At the r²SCAN+U+rVV10 level, CoMnO4 in Pmc21 (at 300 K) shows a cubic forces at classical thermal displacements percent of harmonic of 13, a four phonon percent of heat carrying phonons scattering of 4 and a tunnelling percent of conductivity of 0.00.

At the r²SCAN+U level, ZnCrF$_6$ in R$\bar{3}$ shows an energy above hull of 0.0 meV/atom and a density of 4.02 g/cm³.

According to r²SCAN+U, Co(SO$_4$)F in P$\bar{1}$ has a net moment of 0.00 μB/atom.

According to r²SCAN+U, CaMnSnO$_4$ in Imma (evaluated at temperature T = 300 K) has a lattice thermal conductivity (a) of 8.8 W/(m K), a lattice thermal conductivity (b) of 6.0 W/(m K) and a lattice thermal conductivity (c) of 5.8 W/(m K).

At the HSE06 with spin–orbit coupling level, CB electrons in matlockite-type BaHCl shows a Seebeck coefficient at 900 K (doping 1e+18 per cm³) of -561 μV/K, a Seebeck coefficient at 900 K (doping 1e+19 per cm³) of -364 μV/K and a Seebeck coefficient at 900 K (doping 1e+20 per cm³) of -178 μV/K.

According to DFT-r2SCAN, ZnTa$_2$O$_6$ in P321 (evaluated at temperature T = 300 K) has a lattice thermal conductivity of 5.0 W/(m K), an isotopically pure lattice thermal conductivity of 5.0 W/(m K), a lattice thermal conductivity in 100 nm grains of 3.3 W/(m K), a lattice thermal diffusivity of 1.8 mm²/s, an isochoric heat capacity of 2.84 MJ/(m³ K) and a heat capacity weighted anharmonic linewidth percent of frequency of 2.6.

At the DFT-r2SCAN level, Cu$_2$O$_3$ in Fdd2 (evaluated at temperature T = 600 K) shows a median speed (heat carriers along the best direction) of 2.5 km/s and a median lifetime (heat carriers along the best direction) of 8.2 ps.

According to DFT-r2SCAN, CaCrO$_4$ in I4$_1$/amd (evaluated at temperature T = 600 K) has a frequency below which heat is carried in 100 nm grains (50%) of 76 cm-1 and a frequency below which heat is carried in 100 nm grains (90%) of 203 cm-1.